DFT results

a-SiO2 with 2.1 OSiMe3/nm² and 2.1 OH/nm², surface C atom (bonded to 3 H, and to C of the adsorbate; 0.2 Å above the adsorbate-free surface's top heavy atom) beside reacted MeCHO (turned into C3H7O (with CH3 from the slab, on Si)), coverage 0.69 per nm² by PBEsol ΔSCF on r2SCAN+rVV10 geometries (remark: its lab check passed, but had no case like this; one small patch, and a learned potential made the glass; the surface is metastable, as it has a lower form; other products may be lower) => core-level C 1s binding energy (from the vacuum level of the adsorbate-free surface, calibrated to one measured line) 289.33 eV